DFT results

HSE06 gives an O vacancy near the interface of amorphous HfO2 on amorphous Al2O3 (0.9 Å into the amorphous HfO2 from interface 1, at a site bonded to 1 Al + 2 Hf) (remark: one site in one model; this method missed its lab check) an isotropic Al-27 hyperfine coupling constant of the atom with the largest spin density, charge state +1 of 338.9 MHz.